Crystal  Symmetry  System  Method  Remark  Result
pair of neutral Ta and W atoms in vacuum  -  lowest electronic state found, classical scattering by the repulsive part of the potential, W striking Ta at rest, by laboratory energy  scalar-relativistic r²SCAN  not checked against measurements  elastic stopping cross section at 202 eV 494 eV Å²; elastic stopping cross section at 605 eV 1030 eV Å²; elastic stopping cross section at 2016 eV 2110 eV Å²; elastic stopping cross section at 6048 eV 3790 eV Å²
clean platinum (111) surface  -  reaction [C2H3O2]* + HfCl4 → Cl* + [C2H3O2]HfCl3* at a full inhibitor layer of acetic acid (bound by AcOH → C2H3O2* + ½ H2; 7.2 per nm²), 1.67 nm² cell, gas at 10 Pa  transition-state theory on rev-vdW-DF2//r²SCAN+rVV10  not checked against measurements; an inhibitor lifts off the surface, over an unknown barrier; an unconfirmed saddle; includes a rearrangement of the surface; the product can fall back, so it assumes a further step that takes 1 s; with estimated vibrations  log10(net TOF / s⁻¹) at 150 °C, without competing reactions 3.6; log10(net TOF / s⁻¹) at 250 °C, without competing reactions 0.8; log10(net TOF / s⁻¹) at 350 °C, without competing reactions -1.3
Mg2Ir5B2As  P4/mbm  r2SCAN structure  LAK + Boltzmann transport with a constant mean free path  the same calculation in r2SCAN missed its lab check; may not be converged; so anisotropic that a polycrystal's value can lie far from the mean  low-field Hall coefficient R0 for H ∥ a at T = 295 K 2.16 ×10⁻¹⁰ m³/C; ordinary part of the weak-field Hall coefficient at 295 K for H//c (RH < 0 if electron-like) -3.96 ×10⁻¹⁰ m³/C; ordinary Hall coefficient R0 in the weak-field limit at 295 K, averaged over directions (negative for electron-like carriers) 0.121 ×10⁻¹⁰ m³/C
the gas-phase reaction AlH3(NMe3) → AlH(NMe3) + H2  -  -  PBE0-D3(BJ)  not checked against measurements  reaction enthalpy at 298 K 188.1 kJ mol⁻¹; ΔS of reaction at T = 298 K and p = 1 bar 137 J/(mol K)
the gas-phase dissociative ionization e⁻ + Ta(NtBu)(OH) → Ta(NtBu) + OH⁺ + 2 e⁻  -  -  B2GP-PLYP-D3(BJ)//ωB97X-D3(BJ)  not checked against measurements  0 K thermochemical threshold energy 18.00 eV
one Mg atom on free-standing graphene with a six-atom hole (one ring) whose 6 rim atoms each carry one F  -  at the transition state for passing through  r²SCAN+rVV10  -  out-of-plane distance from the centre plane of the sheet 1.46 Å; net Bader charge of Mg 1.14 e; nearest-neighbor Mg–F distance 2.00 Å; energy cost of deforming the sheet 0.54 eV
OSG (SiCOH) with one methyl group per three Si atoms (modeled as Si30C10O55H30)  -  one HF molecule, at one cell's lowest site, centred 2.27 Å from the nearest atom of the undisturbed glass, closest contact H to O 1.67 Å  PBE0-D3(BJ) on r²SCAN+rVV10 geometries  not checked against measurements; the glass is a bond-switching model  solution energy (relative to the free gas, negative if bound) -0.44 eV
self-trapped holes (a peroxide at charge +2) in amorphous In-Ga oxide (In:Ga = 1:2)  -  on atoms within a few Å of an O site at the top of the valence band, originally bonded to Ga at 1.80 Å, In at 2.13 Å, In at 2.20 Å  DD-PBE0  a learned potential made the glass; not checked against measurements, and a related check on crystals missed; a single hole may be bound too weakly; one site in one model  transition level ε(+2/+1) measured down from the CBM 1.79 eV; transition level ε(+1/0) measured down from the CBM 2.50 eV; transition level ε(+2/+1) measured from the VBM 2.12 eV; transition level ε(+1/0) measured from the VBM 1.41 eV
a single Mg adatom on bare θ-TaN(0001), ending in Ta  -  -  rev-vdW-DF2  -  shortest distance to an Ta atom at the most stable adsorption site 2.90 Å; elevation above the unadsorbed surface's outermost atom at the energetically lowest site 2.33 Å; Bader charge at the lowest-energy site 0.97 e; size of the adatom's Hirshfeld spin moment at its lowest-energy binding site 0.00 μB
4H-SiC  -  Au substitutional on Si (Au_Si), in its lowest form at each charge  DFT-r2SCAN  not checked against measurements  algebraically smallest eigenvalue of Pij, the elastic dipole tensor, in the 0 charge state (positive if the crystal expands) 12.5 eV; intermediate eigenvalue of the elastic dipole tensor in charge state 0 (positive for lattice expansion) 12.5 eV; largest eigenvalue of the defect force-dipole tensor at charge 0 (positive when the defect expands the lattice) 13.2 eV
substitutional Zn on an Hf site near the amorphous HfO2/amorphous InGaZn4O7 interface  -  4.7 Å into the amorphous HfO2 from interface 1, at a site bonded to 7 O  HISS  one site in one model; its depth differs with its charge; the same calculation in HSE06 missed its lab check  (0/-2) charge transition level above the VBM of amorphous InGaZn4O7 2.19 eV
SiF4 on the unhydroxylated, clean rutile TiO2(110) slab  -  coverage 0.87 per nm², intact  r²SCAN+rVV10  at best metastable, as a reacted form is lower in r2SCAN+rVV10  q_ads (Bader, net) 0.00 e; vacuum-level change caused by the adsorbate -0.37 eV
periclase (MgO)  -  Sn substitutional on Mg (Sn_Mg), neutral, 1e20 defects/cm³  HSE06 (partly with r²SCAN force constants) + T-matrix and Boltzmann transport  the same calculation in r2SCAN missed its lab check  κph at 300 K for a 20 nm phonon-boundary scattering length 15.4 W/m·K; κph at 300 K for a 100 nm phonon-boundary scattering length 22.5 W/m·K; κph at 300 K for a 1000 nm phonon-boundary scattering length 29.0 W/m·K
adsorbed CH3Cl on silicon-terminated MoSi2(10-11) (hexagonal polymorph)  -  -  r²SCAN+rVV10//rev-vdW-DF2  the same calculation in rev-vdW-DF2 missed its lab check  adsorption energy, with more negative values meaning stronger binding -0.37 eV; formation energy referenced to gas-phase CH4, HCl and H2 0.58 eV
aqueous cleavage of the Si-H bond of SiH(SiH3)2-H (a cluster model of silicon) by acid hydrolysis with H3O⁺  -  3 further explicit waters, etchant at 1 mol/L, direct path with no adduct  LC-ωPBE-D3(BJ)/SMD//B3LYP-D4  this method missed its lab check; the change with temperature is unreliable; probably too high, as the hydronium must stay beside the bond  log₁₀(k_TST/s⁻¹) per bond (80 °C, [etchant] = 1 M) -9.3; log₁₀(k_TST/s⁻¹) per bond (160 °C, [etchant] = 1 M) -6.9
tin atom replacing molybdenum next to a missing sulfur atom in a free-standing 2H-MoS2 monolayer  -  -  rev-vdW-DF2  not checked against measurements  binding energy of the complex (neutral defects, positive means attraction) 1.29 eV
Al2SiO5/GaN(0001)  -  Ga atom (bonded to 4 N at 1.94 to 1.95 Å; 6.1 Å into the GaN from the interface at the Ga face (0001) of GaN) in a stack  PBEsol ΔSCF on HSE06 geometries  atoms' shifts narrowly missed their lab check; one small model of the interface  ΔBE(Ga 2p) vs. the GaN interior mean 0.00 eV; Ga 2p XPS shift (initial-state part, referenced to the average peak position inside the GaN) 0.00 eV; final-state term of ΔEB(Ga 2p) relative to the mean line in the GaN interior 0.00 eV
clean tungsten (110) surface  -  reaction aniline → C6H6N* + H* (by C-H scission), 1.13 nm² cell, gas at 10 Pa  transition-state theory on optB88-vdW//r²SCAN+rVV10  r2SCAN+rVV10 missed its lab check on sticking probabilities; assumes that the H is carried off; with estimated vibrations  log10(net TOF / s⁻¹) at 150 °C, without competing reactions 4.1; log10(net TOF / s⁻¹) at 250 °C, without competing reactions 4.4; log10(net TOF / s⁻¹) at 350 °C, without competing reactions 4.3; log10(net TOF / s⁻¹) at 450 °C, without competing reactions 4.3
InGaZnO4 in a low-density amorphous state at 4.75 g/cm³  -  O atom (bonded to 1 In, 1 Ga and 1 Zn; 3.59 Å from the defect) at interstitial H (charge -1; as H on metal; nearest metals In at 1.7 Å, In at 3.0 Å, Ga at 3.2 Å, In at 3.3 Å and Zn at 3.6 Å)  HSE06 on r²SCAN geometries  such values missed their lab check; a learned potential made the glass; usually not the lowest form at this charge  C_Q(¹⁷O) -5.22 MHz
gas-phase dissociative electron attachment e⁻ + BMeI → BI + CH3⁻  -  -  B2GP-PLYP-D3(BJ)//ωB97X-D3(BJ)  not checked against measurements  0 K thermochemical threshold energy 3.11 eV
dried a-SiO2 with strained, exposed Si atoms and 1.4 free OH groups per nm²  -  Cl atom (bonded to Ta; one of 5 alike) of intact adsorbed TaCl5, coverage 0.69 per nm²  PBEsol ΔSCF on r²SCAN+rVV10 geometries  its lab check passed, but had no case like this; one small patch, and a learned potential made the glass; the surface is metastable, as it has a lower form; at best metastable, as a reacted form is lower; a bond of the surface opens  Cl 2p3/2 binding energy (referenced to the vacuum level of the adsorbate-free surface, calibrated to one measured line) 203.18 eV
gas-phase reaction Ba(NEt2)2 → Ba(NHEt)(NEt2) + C2H4  -  -  PBE0-D3(BJ)  not checked against measurements  reaction enthalpy at 298 K 94.8 kJ mol⁻¹; ΔS of reaction at T = 298 K and p = 1 bar 167 J/(mol K)
theta-Al2O3  -  missing O atom (V_O), charge +1, spin 1/2, on the O site with 3 Al at a mean 1.83 Å, about Cs symmetry, nucleus: O with 3 Al at 1.76 to 1.89 Å, 3.45 Å from the atom with the most spin, mean of 2 alike  PBEsol on HSE06 geometries  this charge is never the stable one  ¹⁷O isotropic hyperfine coupling constant -10.1 MHz; anisotropic ¹⁷O hyperfine coupling constant b (A∥ = a + 2b) -2.05 MHz; quadrupolar coupling constant χ of oxygen-17 3.25 MHz; spin density integrated over the atom's Voronoi cell 0.018 electrons
gas-phase reaction Si(CH3)3(OC(CF3)(CHC(CF3)(O))) → Si(CH2)(CH3)(OC(CF3)(CHC(CF3)(O))) + CH4  -  -  transition-state theory on PBE0-D3(BJ) with Lindemann falloff  the same calculation in ωB97M-V missed its lab check on main-group rates  log10 k(T, p) in s⁻¹ for T = 300 °C, p = 100 Pa, bath gas N2 -18.2
wurtzite AlN  -  interstitial Na (Na_i), with the pure elements as reservoirs  r²SCAN with HSE06 band edges  a lower state may be missing; not checked against measurements  defect formation energy at mid-gap 4.67 eV; most stable charge state with the Fermi level at midgap 1 e
one P atom filling a monovacancy 5.2 Å beneath the Rh(110) surface  -  -  rev-vdW-DF2  -  P height above the topmost atoms of the clean surface -5.02 Å; off-site relaxation distance of phosphorus 0.21 Å; distance between P and the closest Rh atom 2.44 Å; net Bader charge of P 0.03 e; largest shift in a host atom's position 0.04 Å
N occupying the oxygen site in amorphous 10:1:1 In-Ga-Zn oxide  -  at an O site originally bonded to Zn at 1.97 Å, In at 2.13 Å, Ga at 2.15 Å, In at 2.21 Å, Fermi level at the conduction band minimum, against ½N2 and ½O2  DD-PBE0  a learned potential made the glass; not checked against measurements, and a related check on crystals missed; one site in one model  E^f (q = +1) 5.35 eV; E^f (q = -1) 4.24 eV
splitting of cyclo[C(CH2CH3)(O)CHCHCHCH] into an ethylcyclopentadienyl ligand and atomic oxygen (all adsorbed) on the (111) face of nickel  -  -  harmonic transition-state theory on RPBE//rev-vdW-DF2  -  base-10 logarithm of the forward reaction rate constant in s⁻¹ at 200 °C 8.9; base-10 logarithm of the forward reaction rate constant in s⁻¹ at 300 °C 9.7; base-10 logarithm of the forward reaction rate constant in s⁻¹ at 400 °C 10.2; log10(k_rev/s⁻¹) at 300 °C, per site at unit coverages 0.3
bare Ru(0001)  -  Si atom (bonded to 4 O) of intact adsorbed Si(OEt)4, coverage 0.99 per nm²  r²SCAN ΔSCF on r²SCAN+rVV10 geometries  not checked against measurements; the hole is probably overscreened in this small cell  core-level Si 2p3/2 binding-energy shift (relative to Si bonded to 4 O in gaseous Si(OEt)4, after adding the adsorbate-free surface's work function) 1.08 eV; final-state (screening) part of the Si 2p3/2 shift (relative to Si bonded to 4 O in gaseous Si(OEt)4, after adding the adsorbate-free surface's work function) -1.92 eV
gaseous PCl2Br  -  name: bromodichlorophosphine  CCSD(T)//ωB97X-D3(BJ)  not checked against measurements  adiabatic IP 9.63 eV; adiabatic electron affinity Eea 1.47 eV; vertical detachment energy (VDE) of the anion 3.72 eV
gaseous ZnMe(NMe2)  -  name: (dimethylamido)(methyl)zinc  ωB97M-V//ωB97X-D3(BJ)  -  N 2p character of the vertically ionized orbital 75 %; H 1s character of the vertically ionized orbital 19 %; RMS radius of the vertically ionized orbital 1.5 Å
Cl-terminated Si0.5Ge0.5(100)-(2×1) with one Cl per dimer atom  -  etch step (*Ge)(*Si)GeCl2 + HCl(g) → (*Si)GeCl3 + *GeH (HCl breaking the Ge-Ge back bond; once the site has reacted with 1 Cl2), at the Ge that starts bonded to Cl at 2.18, Cl at 2.27, Si at 2.44 and Ge at 2.52 Å, whose 2.52 Å bond breaks, 1.22 nm² cell  r²SCAN+rVV10  this method missed its lab check on barriers; includes the strain of a crowded layer; one random arrangement of the alloy  activation energy Ea with respect to the adsorbed reactant state 1.49 eV; E(TS) − E(separated reactants) 1.32 eV; back-reaction barrier 1.69 eV; overall Ea (max. rise from any state to a later state) 1.49 eV